Simulation summary

Calculations on Si2AsN3 in P21 with GW (G₀W₀@r2SCAN) yield a computed energy gap of 2.95 eV. With r2SCAN, we obtain for LiCdPS4 in I-4 an ε(0) of 7.9.